When an O atom (bonded to 2 In and 1 Ga; to 2 In, 1 Ga and 1 Zn without the defect; 3.67 Å from the defect) at interstitial H (charge +1; as a hydroxyl; nearest metals Zn at 2.3 Å, Ga at 2.4 Å, In at 2.5 Å, In at 2.8 Å and Zn at 3.0 Å) in InGaZnO<sub>4</sub> quenched into the amorphous state at 3 K ps⁻¹ is calculated with LAK on r2SCAN geometries (remark: such values missed their lab check; a learned potential made the glass; includes a lasting rearrangement of the glass), the ¹⁷O quadrupole coupling constant (C_Q) is 4.77 MHz.
We ran r2SCAN+rVV10//rev-vdW-DF2 on the reaction Ta(NH3)Br* → Ta(HBr)(NH2)* on N-terminated ε-TaN(10-11) (remark: the same calculation in rev-vdW-DF2 missed its lab check) and found that its activation barrier relative to the adsorbed reactant is 2.12 eV.
When SiH3(NEt2) adsorbed on amorphous Al2O3 with 7.2 OH per nm² (coverage 0.90 per nm², intact) is calculated with r2SCAN+rVV10 (remark: one small patch, and a learned potential made the glass; the surface is metastable, as it has a lower form), the q<sub>ads</sub> (Bader, net) is 0.02 e and the vacuum-level change caused by the adsorbate is -0.64 eV.
When gaseous HfCl2(NH2) (name: amidodichlorohafnium) is calculated with binary-encounter-Bethe (BEB) theory on Hartree-Fock orbitals with an ωB97M-V threshold (remark: not checked against measurements; Hartree-Fock's electronic state may differ from DFT's), the rate coefficient for ionization by electron impact (Maxwell–Boltzmann distribution, k_BT_e = 2 eV) is 5.7e-16 m³/s, the rate coefficient for ionization by electron impact (Maxwell–Boltzmann distribution, k_BT_e = 3 eV) is 3.6e-15 m³/s, the rate coefficient for ionization by electron impact (Maxwell–Boltzmann distribution, k_BT_e = 5 eV) is 2e-14 m³/s and the rate coefficient for ionization by electron impact (Maxwell–Boltzmann distribution, k_BT_e = 10 eV) is 9.7e-14 m³/s.
When the gas-phase dissociative electron attachment e⁻ + MeSO3H → SO2(OH)⁻ + CH3 (parent molecule: methanesulfonic acid) is calculated with r2SCAN-D4//ωB97X-D3(BJ) (remark: not checked against measurements), the thermochemical reaction threshold ΔE(0 K) is -0.03 eV.
We ran r2SCAN+rVV10//rev-vdW-DF2 on Rh(CH<sub>3</sub>C(CH<sub>2</sub>)CH<sub>3</sub>)(PF<sub>3</sub>)<sub>2</sub>(ads) on RhAl(110) (Al/Rh termination) (remark: the same calculation in rev-vdW-DF2 missed its lab check; a bond is so stretched that an adsorbate may be little more than its pieces; some starts fell apart, so it may be short-lived) and found that its ΔE<sub>form</sub>, energy zero set by solid Rh and CH<sub>4</sub>, HF, PH<sub>3</sub> and H<sub>2</sub> gases is -2.84 eV.
We ran rev-vdW-DF2//r2SCAN+rVV10 on the reaction O-H* + HfCp(NMe2)3 → O-Hf(C5H5)(NMe2)2* + HNMe2 (HfCp(NMe2)3 = (cyclopentadienyl)tris(dimethylamido)hafnium) at a full inhibitor layer of pyrrole (bound by pyrrole + OH* → C4H4N* + H2O; 3.3 per nm²) on amorphous HfO2 with 6.7 OH per nm² (1.19 nm² cell) (remark: not checked against measurements; one patch of a glass that a learned potential made) and found that its transition-state level, with the zero of energy at the separated reactants is 0.67 eV, its activation energy E<sub>a</sub> referenced to the adsorbed state is 1.54 eV and its increase in TS energy caused by the inhibitor, relative to the uninhibited surface, each at its best site is 2.07 eV.
When a Ru interstitial (Ru<sub>i</sub>) in ferroelectric TaLiO<sub>3</sub> is calculated with HSE06 hybrid DFT (remark: a lower state may be missing; a further charge may be stable; this method missed its lab check), the highest stable charge state is 5 e and the lowest value of q among the stable charge states is 0.00 e.
We ran ωB97M-V/SMD//B3LYP-D4 with 12 explicit outer waters on [Si(C<sub>7</sub>H<sub>4</sub>O<sub>3</sub>)(OH)<sub>3</sub>]⁻ dissolved in water (trigonal bipyramidal, singlet, ligand bound by 1 carboxyl O and 1 phenolic O; ligand, in any protonation state: salicylate) and found that its net IAO charge on the outer-sphere waters is -0.21 e.
We ran ωB97M-V/C-PCM//B3LYP-D4 on neutral Si–O bond hydrolysis in Si(OH)<sub>3</sub>–OSiH<sub>3</sub> (SiO<sub>2</sub> cluster model) in water (3 further explicit waters, in pure water, an alternative to the lowest path found, associative path) (remark: this method missed its lab check) and found that its Gibbs free energy barrier at 25 °C (largest rise from the reactants or any preceding minimum) is 92.6 kJ/mol.
When a Cl atom (bonded to Ti of the surface) of reacted SiMe3Cl (split into C3H9Si (on Si and Ti) and Cl (on Ti)) on clean C54 TiSi<sub>2</sub>(001) surface (coverage 0.64 per nm²) is calculated with r2SCAN ΔSCF on r2SCAN+rVV10 geometries (remark: its lab check passed, but had no case like this; the thin slab distorts; the surface is metastable, as it has a lower form; other products may be lower), the Cl 2p3/2 XPS peak position on a Fermi-referenced binding-energy scale calibrated with one measured line is 198.16 eV.
We ran ωB97X-D3(BJ) on gaseous NbF5(OH2) (name: aquapentafluoroniobium) and found that its largest fluorine–niobium–oxygen bond angle is 178 °.